compound & symmetry & method & result & measured \\
\hline
Cd$_{2}$MgO$_{3}$ & Cmc2$_{1}$, No. 36 & r2SCAN & pressure derivative of the band gap 17.7 meV/GPa; calculated band-gap deformation potential dE_g/d ln V -1.92 eV; calculated volume deformation potential of the minimum direct band gap -1.92 eV; B 109 GPa & - \\
FeLi$_{2}$O$_{3}$ & C2/m, No. 12 & r2SCAN & average spin moment per Fe atom including induced moments 3.8 μ_B & - \\
BaCuTe2 & I-4m2 & r²SCAN+rVV10 & DOS at E$_{F}$ with SOC 0.50 per eV per atom & - \\
Cs$_{4}$OF$_{2}$ & Pbam, No. 55 & HSE06 & calculated minimum direct band gap 3.36 eV; calculated E$_{g}$ (with SOC) 3.24 eV & - \\
MnCr$_{2}$V$_{3}$ & P4/mmm, No. 123 & r2SCAN & saturation magnetisation μ_0M_s 0.21 T; spin polarisation P(E$_{F}$) -66 % & - \\
Zn$_{6}$Ba$_{3}$Si$_{4}$TeO$_{20}$ & C2/m, No. 12 & GW (G0W0 from r²SCAN) & calculated minimum direct band gap 5.70 eV; quasiparticle weight at the valence band maximum 0.79; quasiparticle residue at the bottom of the conduction band 0.85; calculated E$_{g}$ (with SOC) 5.58 eV; calculated direct band gap with SOC 5.70 eV & Zn6Ba3Si4TeO20 (monoclinic): band gap = 4.4 eV \\
SrLaPd2Ge4 & Amm2 & r2SCAN & g(E$_{F}$) 0.38 per eV per atom & - \\
(C10H10N2)(C4O4) & P-1 & r²SCAN+rVV10 shifted to the HSE06 gap & direct absorption onset at α = 1 μm⁻¹ 3.32 eV; calculated absorption onset relative to the band gap 0.05 eV; direct absorption onset at α = 10 μm⁻¹ 4.31 eV; direct contribution to the absorption coefficient at 589 nm 0.00 per μm; photovoltaic efficiency limit of a 0.5 μm film from direct optical transitions 1.0 % & - \\
Li$_{2}$SiTe$_{3}$ & Cmc2$_{1}$, No. 36 & r²SCAN+rVV10 & energy above the convex hull 32 meV/atom; E$_{coh}$ 3.20 eV/atom; calculated density 4.01 g/cc; SOC-corrected formation energy -0.603 eV/atom & - \\
Ag$_{7}$SeF$_{5}$ & Cmcm, No. 63 & r2SCAN & Ag 4d partial density of states at the Fermi level per eV per Ag atom 0.008; Se 4p partial density of states at the Fermi level per eV per Se atom 0.11; F 2p partial density of states at the Fermi level per eV per F atom 0.001 & - \\
GaHf$_{4}$C$_{2}$Te & P-6m2, No. 187 & r2SCAN & reflectance dip wavelength 400 nm; reflectivity at the bottom of the spectral dip 35 % & - \\
C$_{8}$H$_{8}$Br$_{2}$N$_{4}$O$_{2}$Re & C2/c, No. 15 & r²SCAN+rVV10 & magnitude of the Re spin magnetic moment with spin-orbit coupling 0.32 μ_B; spin contribution to the total magnetic moment with SOC 0.97 μB per formula unit & - \\